Simulation summary

C₂CsO₂Rb in No. 63 by MS-B86bl (remark: doubtful: the cell and its end members may not have kept one structure) -> ΔH_mix relative to CsCO (I4/mmm) and RbCO (I4/mmm) 5.088 meV per atom